{"formula": "Cr9Li2Si16", "sg": "P1", "case": "close pair", "xc": "GGA-PBEsol", "remark": "doubtful", "binding energy Eb of the defect pair (negative for attraction) [eV]": 0.441}
{"formula": "YZr5Ti6Ir6", "sg": "P-1, #2", "case": "widely separated impurity pair", "xc": "r2SCAN meta-GGA", "remark": "doubtful: the cell, or its vacuum, may be too small for this result", "binding energy Eb of the defect pair (negative for attraction) [eV]": 0.005}
{"formula": "CsK11Ga12H12", "sg": "C2/m, #12", "case": "middle impurity pair", "xc": "GGA-PBEsol", "binding energy Eb of the defect pair (negative for attraction) [eV]": -0.015}
{"formula": "Li17CoO18", "sg": "Cm", "case": "close pair", "xc": "r2SCAN meta-GGA", "remark": "doubtful: two programs disagree under PBEsol", "binding energy Eb of the defect pair (negative for attraction) [eV]": -3.765}
{"formula": "Ca3Ta3WN7Cl", "sg": "Cm", "case": "close pair", "xc": "HISS", "remark": "doubtful: it includes the strain energy of another functional's geometry", "binding energy Eb of the defect pair (negative for attraction) [eV]": -3.917}
{"formula": "Mg2Zn5CdSe8", "sg": "P-42m, #111", "case": "middle impurity pair", "xc": "r2SCAN+D4", "binding energy Eb of the defect pair (negative for attraction) [eV]": -0.044}
{"formula": "Hf9Zr3N5F", "sg": "P1", "case": "far pair", "xc": "HISS", "remark": "doubtful: it includes the strain energy of another functional's geometry", "binding energy Eb of the defect pair (negative for attraction) [eV]": -0.067}
{"formula": "Zr13V2Ni12Al3", "sg": "P1", "case": "close pair", "xc": "HSE06 hybrid DFT", "remark": "doubtful: it includes the strain energy of another functional's geometry", "binding energy Eb of the defect pair (negative for attraction) [eV]": 0.725}
{"formula": "Hg7ZnAsTe7", "sg": "Cm, #8", "case": "middle impurity pair", "xc": "PET-MAD-S 1.6 (machine-learned potential)", "remark": "doubtful: the cell, or its vacuum, may be too small for this result", "binding energy Eb of the defect pair (negative for attraction) [eV]": 0.206}
{"formula": "Cd9SnSe8", "sg": "Cm, #8", "case": "middle impurity pair", "xc": "GGA-PBEsol", "binding energy Eb of the defect pair (negative for attraction) [eV]": -0.487}
{"formula": "Ta2AlRh5", "sg": "P4/mmm, #123", "case": "widely separated impurity pair", "xc": "PET-OMAD-S (machine-learned potential)", "binding energy Eb of the defect pair (negative for attraction) [eV]": 0.736}
{"formula": "Al21Si2P10As9", "sg": "P1, #1", "case": "dopants close together", "xc": "PET-MAD-S 1.6 (machine-learned potential)", "binding energy Eb of the defect pair (negative for attraction) [eV]": 0.041}
{"formula": "Nb2Mo2O9N", "sg": "P1, #1", "case": "middle impurity pair", "xc": "MS-B86bl", "remark": "doubtful: it includes the strain energy of another functional's geometry", "binding energy Eb of the defect pair (negative for attraction) [eV]": -0.810}
{"formula": "CaHf5Al2N2", "sg": "P-1, #2", "case": "widely separated impurity pair", "xc": "PET-OMat-S (machine-learned potential)", "binding energy Eb of the defect pair (negative for attraction) [eV]": 0.071}
{"formula": "In3Ga2AlGeSb5", "sg": "Fmm2", "case": "far pair", "xc": "optB86b-vdW", "remark": "doubtful: it includes the strain energy of another functional's geometry", "binding energy Eb of the defect pair (negative for attraction) [eV]": -0.055}
{"formula": "Sn3Bi12S19Cl2", "sg": "Cm, #8", "case": "dopants close together", "xc": "HSE06 hybrid DFT", "remark": "doubtful: it includes the strain energy of another functional's geometry", "binding energy Eb of the defect pair (negative for attraction) [eV]": 0.048}
{"formula": "Ni10Ag2ZnSb3", "sg": "P4mm, #99", "case": "middle impurity pair", "xc": "HSE06 hybrid DFT", "remark": "doubtful: it includes the strain energy of another functional's geometry", "binding energy Eb of the defect pair (negative for attraction) [eV]": -1.201}
{"formula": "Sb12Se2Te21", "sg": "P1, #1", "case": "dopants close together", "xc": "vdW-DF-C09", "remark": "doubtful: it includes the strain energy of another functional's geometry", "binding energy Eb of the defect pair (negative for attraction) [eV]": -0.406}
{"formula": "In8PCAs6", "sg": "Amm2, #38", "case": "widely separated impurity pair", "xc": "HSE06 hybrid DFT", "remark": "doubtful: it includes the strain energy of another functional's geometry", "binding energy Eb of the defect pair (negative for attraction) [eV]": -0.069}
{"formula": "Mg25Sn2Te27", "sg": "Cm, #8", "case": "dopants close together", "xc": "DFT-LDA", "remark": "doubtful: it includes the strain energy of another functional's geometry", "binding energy Eb of the defect pair (negative for attraction) [eV]": -0.033}
{"formula": "CdMo11Ir4", "sg": "I4_1/amd, #141", "case": "widely separated impurity pair", "xc": "HSEsol", "remark": "doubtful: it includes the strain energy of another functional's geometry", "binding energy Eb of the defect pair (negative for attraction) [eV]": 1.423}
{"formula": "Cd7BiSe8", "sg": "P-4m2, #115", "case": "widely separated impurity pair", "xc": "DFT-LDA", "remark": "doubtful: it includes the strain energy of another functional's geometry", "binding energy Eb of the defect pair (negative for attraction) [eV]": 0.090}
{"formula": "Mg8PSe7", "sg": "Imma", "case": "middle pair", "xc": "PBEsol+SOC", "remark": "doubtful: it includes the strain energy of another functional's geometry", "binding energy Eb of the defect pair (negative for attraction) [eV]": -0.041}
{"formula": "Sc7BiTe2Se2", "sg": "P1, #1", "case": "widely separated impurity pair", "xc": "HSE06 hybrid DFT", "remark": "doubtful: it includes the strain energy of another functional's geometry", "binding energy Eb of the defect pair (negative for attraction) [eV]": -2.313}